Simulation summary

| crystal | space group | case | theory | remark | result |
|---|---|---|---|---|---|
| 4H-silicon carbide | P6₃mc, No. 186 | complex of a P dopant on a Si site and a vacancy on the Si sublattice, 4H polytype, charge -1, spin 1, on the hexagonal site of Si and the quasi-cubic site of Si, about Cs symmetry, nucleus: Si with 4 C at 1.83 to 1.92 Å, 1.83 Å from the atom with the most spin, mean of 2 alike | DD-PBE0 on HSE06 geometries | - | net spin on the atom (in its Voronoi cell) 0.018 electrons |
| HZO | Pc, No. 7 | vacancy on the Zr sublattice, polar orthorhombic phase, Hf and Zr in alternate (001) planes, charge -1, spin 1/2, about C1 symmetry, nucleus: Hf with 7 O at 2.05 to 2.32 Å, 4.18 Å from the atom with the most spin | DD-PBE0 on HSE06 geometries | the state is in doubt | net spin on the atom (in its Voronoi cell) 0.000 electrons |
| diamond cubic silicon | - | complex of a substitutional In atom and a substitutional In atom, charge -1, spin 1/2, about D3d symmetry, nucleus: In with 3 Si at 2.51 Å and 1 In at 2.78 Å, part of the defect and with the most spin, mean of 2 alike | r2SCAN on HSE06 geometries | - | net spin on the atom (in its Voronoi cell) 0.241 electrons |
| monoclinic hafnium oxide | P2₁/c, No. 14 | Ni dopant on a Hf site, charge +1, spin 1/2, about C1 symmetry, nucleus: Hf with 7 O at 2.03 to 2.40 Å, 2.4 Å from the atom with the most spin | DD-PBE0 on HSE06 geometries | a lower, rearranged state exists; the ground state is unsure | net spin on the atom (in its Voronoi cell) -0.008 electrons |
| IGZO | P2/m, No. 10 | P dopant on an O site, Ga and Zn ordered in rows, charge +2, spin 1/2, on the O site with 2 Ga and 2 Zn at a mean 2.03 Å, about C1 symmetry, nucleus: P with 1 O at 1.61 Å, 1 Zn at 2.30 Å and 2 Ga at 2.32 Å, part of the defect and with the most spin | DD-PBE0 on HSE06 geometries | this charge is never the stable one | net spin on the atom (in its Voronoi cell) 0.493 electrons |
| quartz (silica) | P3₂21, No. 154 | complex of an As dopant on a Si site and a P dopant on a Si site, charge +1, spin 1/2, about C1 symmetry, nucleus: P with 4 O at 1.52 to 1.54 Å, part of the defect, 3.14 Å from the atom with the most spin | DFT-HSE06 | this charge is never the stable one | net spin on the atom (in its Voronoi cell) 0.007 electrons; net p spin on the atom (in its PAW sphere) 0.002 electrons; net d spin on the atom (in its PAW sphere) 0.007 electrons |
| β-silicon nitride | - | Cr dopant on a Si site, charge +1, spin 1/2, about Cs symmetry, nucleus: Si with 4 N at 1.72 to 1.76 Å, 3.04 Å from the atom with the most spin, mean of 3 alike | DFT-HSE06 | - | net spin on the atom (in its Voronoi cell) 0.006 electrons; net s spin on the atom (in its PAW sphere) 0.002 electrons; net p spin on the atom (in its PAW sphere) 0.004 electrons |
| zircon-type hafnium silicate | - | complex of a N dopant on an O site and a vacancy on the O sublattice, charge +2, spin 1/2, about Cs symmetry, nucleus: Hf with 6 O at 2.04 to 2.32 Å and 1 N at 2.20 Å, 2.2 Å from the atom with the most spin | r2SCAN on HSE06 geometries | - | net spin on the atom (in its Voronoi cell) -0.009 electrons |